Computed values

| crystal | system | theory | ⁶⁹Ga quadrupolar coupling constant C_Q [MHz] | ∫(ρ↑ − ρ↓) dV over the atom's Voronoi cell [electrons] |
|---|---|---|---|---|
| GaN (gallium nitride) | Na dopant on a Ga site, charge -1, spin 1/2, about Cs symmetry, nucleus: Ga with 4 N at 1.93 to 1.95 Å, 1.95 Å from the atom with the most spin | r2SCAN on HSE06 geometries | 14.7 | -0.006 |